{"compound": "amorphous InGaZnO_x (In/Ga/Zn molar ratio 2/2/1)", "system": "Ga atom (bonded to 4 O; 3.98 Å from the defect) at interstitial H (charge +1; as a hydroxyl; nearest metals Ga at 2.4 Å, In at 2.5 Å, Zn at 2.8 Å, Ga at 2.9 Å and In at 3.4 Å)", "method": "DFT-r2SCAN", "remark": "not checked against measurements; a learned potential made the glass; without the cell's charged background, about 0.2 eV higher per unit of positive charge; with the core hole its sign may differ", "initial-state Ga 1s binding-energy shift (relative to its element's mean in the defect-free film) [eV]": 0.46, "initial-state Ga 1s binding-energy shift (relative to the same atom without the defect) [eV]": 0.03}